rhombohedral Al3InO6 (R3, No. 146) / revPBE (remark: doubtful: it includes the strain energy of another functional's geometry) / E_form: -2.4 eV atom⁻¹
orthorhombic SnGe2SiO8 (Cmm2, No. 35) / DFT (PBEsol) / E_form: -1.9 eV atom⁻¹
AuCuFe2As2 (P-4m2) / PET-OMat-S (machine-learned potential) / E_form: 0.2 eV atom⁻¹
hexagonal Co3Ti3Ge2Si (P-62m, No. 189) / DFT-LDA (remark: doubtful: it includes the strain energy of another functional's geometry) / E_form: -0.8 eV atom⁻¹
orthorhombic PbIn2P2 (Cmcm, No. 63) / DFT (PBEsol) / E_form: 0.0 eV atom⁻¹
YGaAl2N4 (Pm) / WC (remark: doubtful: it includes the strain energy of another functional's geometry) / E_form: -1.1 eV atom⁻¹
monoclinic Al5P4As (Cm, No. 8) / SCAN (remark: doubtful: it includes the strain energy of another functional's geometry) / E_form: -0.7 eV atom⁻¹
hexagonal SnMoS2Te2 (P-6m2, No. 187) / rev-vdW-DF2 / E_form: -0.3 eV atom⁻¹
monoclinic W4S5Se3 (Pm, No. 6), ordered, space group Pm, 40% unlike pairs / DFT (PBEsol) (remark: doubtful: it includes the strain energy of another functional's geometry) / E_form: -0.8 eV atom⁻¹
monoclinic TaHfGe2Si2 (C2, No. 5) / rSCAN (remark: doubtful: it includes the strain energy of another functional's geometry) / E_form: -0.4 eV atom⁻¹
hexagonal NbTaS4 (P-6m2, No. 187) / LAK (remark: doubtful: it includes the strain energy of another functional's geometry) / E_form: -1.1 eV atom⁻¹
monoclinic GaIn5SbAs5 (Cm, No. 8) / PBE+SOC (remark: doubtful: it includes the strain energy of another functional's geometry) / E_form: -0.2 eV atom⁻¹
TmFe2In (Fm-3m) / DFT (r2SCAN) (remark: doubtful) / E_form: 0.2 eV atom⁻¹
tetragonal Hf2GeSiO8 (I-4, No. 82) / DFT-LDA (remark: doubtful) / E_form: -3.2 eV atom⁻¹
orthorhombic Zr3GeO8 (Pmmm, No. 47) / r2SCAN+rVV10 (remark: doubtful: it includes the strain energy of another functional's geometry) / E_form: -3.2 eV atom⁻¹
rhombohedral SnPb6S7 (R-3, No. 148) / DFT (PBE) / E_form: -0.6 eV atom⁻¹